First-principles data

crystal  space group  theory  remark  energy of mixing from BaSi4O9 and SrSi4O9 in the P-6c2 structure [meV/atom]
BaSrSi8O18  P312  r²SCAN+D3(BJ)-ATM  doubtful: it includes the strain energy of another functional's geometry  1.690